Simulation summary

When PdTl2As4Se8 (space group Cm, monoclinic) is calculated with r2SCAN+rVV10, the bulk modulus is 24 GPa.